First-principles data

Crystal & Space group & System & Functional & Result \\
\hline
orthorhombic Mo1 O8 V1 W2(010) surface & Cmmm & thickness t = 10.2 Å & PBEsol+DMFT & largest screened d-shell local moment in the paramagnetic phase 2.759 μB; largest instantaneous d-shell magnetic moment 2.917 μB \\
rhombohedral Br6 Mn1 Na2 Pb1 & R3 & - & PBEsol+DMFT & largest screened d-shell local moment in the paramagnetic phase 4.875 μB; largest instantaneous d-shell magnetic moment 4.888 μB \\
trigonal C3 Mo2 Nb1 W3 & P3m1 & - & PBEsol+DMFT & largest screened d-shell local moment in the paramagnetic phase 0.069 μB; largest instantaneous d-shell magnetic moment 1.748 μB \\
tetragonal Co1 Ni4 Rh4(100) surface & I4/mmm & thickness t = 7.6 Å & PBEsol+DMFT & largest screened d-shell local moment in the paramagnetic phase 1.057 μB; largest instantaneous d-shell magnetic moment 1.724 μB; quasiparticle mass renormalization 2.031 \\
orthorhombic lithium iron silicate & Pmn2$_1$ & $\mathrm{Sb_{Fe}}$ defect, substitution level 1/4 & PBEsol+DMFT & largest screened d-shell local moment in the paramagnetic phase 3.881 μB; largest instantaneous d-shell magnetic moment 3.898 μB \\
Mg3CrPt12 & P4/mmm & Co substituting for Pt (site 3 of 5), 1 in 24 & PBEsol+DMFT & largest screened d-shell local moment in the paramagnetic phase 3.491 μB; largest instantaneous d-shell magnetic moment 3.741 μB \\
trigonal Co2 Mo1 Rh1 & P3m1 & - & PBEsol+DMFT & largest screened d-shell local moment in the paramagnetic phase 0.967 μB; largest instantaneous d-shell magnetic moment 1.764 μB; quasiparticle mass renormalization 2.152 \\
Ti2AgCuAl2 & Amm2 & neutral Ag vacancy (12-fold site), 36-atom cell & PBEsol+DMFT & largest screened d-shell local moment in the paramagnetic phase 0.779 μB; largest instantaneous d-shell magnetic moment 1.799 μB \\
cubic Hf1 Mn4 V1 & F$\bar{4}$3m & - & PBEsol+DMFT & largest screened d-shell local moment in the paramagnetic phase 0.988 μB; largest instantaneous d-shell magnetic moment 2.287 μB \\
cubic triiron aluminide & Fm$\bar{3}$m & $\mathrm{Li_{Fe}}$ defect (next to 8 Fe), substitution level 1/24 & PBEsol+DMFT & largest screened d-shell local moment in the paramagnetic phase 2.311 μB; largest instantaneous d-shell magnetic moment 2.605 μB \\
tetragonal Pd2 Ti3 & P4/mmm & - & PBEsol+DMFT & largest screened d-shell local moment in the paramagnetic phase 0.340 μB; largest instantaneous d-shell magnetic moment 1.691 μB; quasiparticle mass renormalization 1.275 \\
cubic Ca1 Cu7 O12 & Im$\bar{3}$ & neutral $\mathrm{N_{i}}$ defect, supercell of 40 atoms & PBEsol+DMFT & largest screened d-shell local moment in the paramagnetic phase 0.189 μB; largest instantaneous d-shell magnetic moment 0.989 μB \\
ZrTiGe4O12 & C2 & neutral Ti interstitial, 36-atom cell & PBEsol+DMFT & largest screened d-shell local moment in the paramagnetic phase 0.978 μB; largest instantaneous d-shell magnetic moment 1.342 μB \\
tetragonal copper sulfate(101) surface & P$\bar{4}$2c & thickness t = 7.9 Å & PBEsol+DMFT & largest screened d-shell local moment in the paramagnetic phase 0.911 μB; largest instantaneous d-shell magnetic moment 0.963 μB \\
cubic perovskite BaNbO$_3$ & Pm$\bar{3}$m & $\mathrm{Cl_{O}}$ defect, substitution level 1/24 & PBEsol+DMFT & largest screened d-shell local moment in the paramagnetic phase 0.277 μB; largest instantaneous d-shell magnetic moment 1.556 μB \\
211 MAX phase Nb$_2$AlC & - & $\mathrm{Fe_{Al}}$ defect, x_Fe = 12.5% & PBEsol+DMFT & largest screened d-shell local moment in the paramagnetic phase 2.455 μB; largest instantaneous d-shell magnetic moment 2.712 μB \\
tetragonal iron digermanide & I4/mcm & $\mathrm{Au_{Ge}}$ defect, substitution level 1/16 & PBEsol+DMFT & largest screened d-shell local moment in the paramagnetic phase 0.905 μB; largest instantaneous d-shell magnetic moment 1.870 μB \\
trigonal diiron silicide & P$\bar{3}$m1 & - & PBEsol+DMFT & largest screened d-shell local moment in the paramagnetic phase 2.303 μB; largest instantaneous d-shell magnetic moment 2.574 μB \\
trigonal Co5 Ir1 Ni4 & P3m1 & $\mathrm{Pd_{Ni}}$ defect (site 2 of 4), x_Pd = 25% & PBEsol+DMFT & largest screened d-shell local moment in the paramagnetic phase 0.882 μB; largest instantaneous d-shell magnetic moment 1.652 μB \\
TiIrCo6 & P4/mmm & - & PBEsol+DMFT & largest screened d-shell local moment in the paramagnetic phase 0.389 μB; largest instantaneous d-shell magnetic moment 1.605 μB \\
cubic Ag3 Cr1 Se4 & P$\bar{4}$3m & $\mathrm{Hg_{Ag}}$ defect, substitution level 1/12 & PBEsol+DMFT & largest screened d-shell local moment in the paramagnetic phase 2.158 μB; largest instantaneous d-shell magnetic moment 2.704 μB \\
cubic Al1 Ga3 Mn4 Nb4 Ru4 & P$\bar{4}$3m & - & PBEsol+DMFT & largest screened d-shell local moment in the paramagnetic phase 1.184 μB; largest instantaneous d-shell magnetic moment 2.223 μB; quasiparticle mass renormalization 1.914 \\
D019 WIr3 & P63/mmc & Ni substituting for W, 1 in 6 & PBEsol+DMFT & largest screened d-shell local moment in the paramagnetic phase 0.415 μB; largest instantaneous d-shell magnetic moment 1.057 μB \\
hexagonal Co1 Ni1 & P$\bar{6}$m2 & - & PBEsol+DMFT & largest screened d-shell local moment in the paramagnetic phase 0.915 μB; largest instantaneous d-shell magnetic moment 1.643 μB; quasiparticle mass renormalization 2.313 \\
rhombohedral Fe1 Ga1 Se8 V3 & R3m & neutral $\mathrm{Va_{Se}}$ defect (next to 3 V), supercell of 26 atoms & PBEsol+DMFT & largest screened d-shell local moment in the paramagnetic phase 2.695 μB; largest instantaneous d-shell magnetic moment 2.910 μB \\
W4MoSi10 & C2/m & (001) surface, 14.8 Å film & PBEsol+DMFT & largest screened d-shell local moment in the paramagnetic phase 0.039 μB; largest instantaneous d-shell magnetic moment 1.670 μB; quasiparticle mass renormalization 1.006 \\
orthorhombic Co6 P6 Ti2 Zr1 & Fmmm & - & PBEsol+DMFT & largest screened d-shell local moment in the paramagnetic phase 0.262 μB; largest instantaneous d-shell magnetic moment 1.642 μB; quasiparticle mass renormalization 1.440 \\
ZrTi4N2 & R-3m & - & PBEsol+DMFT & largest screened d-shell local moment in the paramagnetic phase 0.174 μB; largest instantaneous d-shell magnetic moment 1.568 μB \\
Y2FeCo3 & P63/mmc & (10-10) surface, 4.4 Å film & PBEsol+DMFT & largest screened d-shell local moment in the paramagnetic phase 2.180 μB; largest instantaneous d-shell magnetic moment 2.530 μB \\
tetragonal B2 C1 Nd1 Rh2(100) surface & I4/mmm & thickness t = 3.8 Å & PBEsol+DMFT & largest screened d-shell local moment in the paramagnetic phase 0.033 μB; largest instantaneous d-shell magnetic moment 1.192 μB; quasiparticle mass renormalization 1.064 \\
TiIr6Rh & Fm-3m & - & PBEsol+DMFT & largest screened d-shell local moment in the paramagnetic phase 0.096 μB; largest instantaneous d-shell magnetic moment 1.570 μB \\
cubic Co1 Ge1 Ru1 Ti1 & F$\bar{4}$3m & - & PBEsol+DMFT & largest screened d-shell local moment in the paramagnetic phase 0.616 μB; largest instantaneous d-shell magnetic moment 1.478 μB \\